According to HSE06, Br substituting for O (site 1 of 3) in a sheet of AsO2 (1 in 16) (remark: doubtful) has a valence band maximum below the vacuum level of 7.19 eV.
At the r²SCAN level, a neutral vacancy on the platinum sublattice (V_{Pt}) (site 5 of 7) in Al₅Pt₁₁ [P2/m] (supercell of 32 atoms) shows a DOS near EF (about ±0.4 eV) of 0.356 states/eV per atom.